With optB88-vdW//r2SCAN+rVV10, we obtain for the reaction Ru(C6H6)(chd·H)* + H2 → RuH(C6H6)(chd·H)* + H* (with that H on an atom that held the fragment) on a-HfO<sub>2</sub> at 6.7 OH nm⁻² with surface-bound O-Ru(C<sub>6</sub>H<sub>6</sub>)(chd·H)* from the Ru(C<sub>6</sub>H<sub>6</sub>)(chd) + O-H* step that moves H onto chd (1.19 nm² cell) (remark: not checked against measurements; a barrierless path may exist; a lower path may exist; one patch of a glass that a learned potential made) an activation barrier (from the adsorbed state) of 1.89 eV and a transition-state energy (relative to the separated reactants) of 1.73 eV.
Calculations on the reaction [C6H6N]* + MoCl5 → Cl* + [C6H6N]MoCl4* at a full inhibitor layer of aniline (bound by aniline → C6H6N* + ½ H2; 4.0 per nm²) on Ru(0001)-(2×2)-O (0.25 ML, hcp sites) (1.76 nm² cell, gas at 10 Pa) with transition-state theory on r2SCAN+rVV10 (remark: not checked against measurements; an unconfirmed saddle; each molecule is taken to wait as the bound ion; the adsorbed precursor is ionized, so this holds only at about one per cell; the product can fall back, so it assumes a further step that takes 1 s; with estimated vibrations) yield a log10 of the net rate per site in s⁻¹, ignoring competing reactions (250 °C) of -10.3, a log10 of the net rate per site in s⁻¹, ignoring competing reactions (400 °C) of -6.7 and a log10 of the net rate per site in s⁻¹, ignoring competing reactions (550 °C) of -6.8.
Calculations on the reaction Mo(CO)6 → MoC6O6(NH2)* (in which the surface's Si-N bond parts, with what it took from the surface in brackets) on NH<sub>2</sub>-terminated α-cristobalite SiO<sub>2</sub>(101) (4.9 NH<sub>2</sub>/nm²) (1.63 nm² cell) with r2SCAN+rVV10 (remark: not checked against measurements; the slab has a lower form; the surface is metastable, as it has a lower form) yield a reaction energy (from the separated reactants to the adsorbed products) of -0.45 eV.
Calculations on methoxo(methyl)bis(methylcyclopentadienyl)hafnium adsorbed on a full inhibitor layer of butanethiol (bound by BuSH → C4H9S* + ½ H2; 6.1 per nm²), less one molecule per cell, on clean (110) surface of tungsten (1.48 nm² cell) with transition-state theory on optB88-vdW//r2SCAN+rVV10 (remark: not checked against measurements; the reference layer relaxed to a lower form; with estimated vibrations) yield a Arrhenius activation energy of molecular desorption (250 °C) of 0.85 eV, a log10 of the rate constant of molecular desorption in s⁻¹ (150 °C) of 8.6, a log10 of the rate constant of molecular desorption in s⁻¹ (250 °C) of 10.5 and a log10 of the rate constant of molecular desorption in s⁻¹ (350 °C) of 11.8.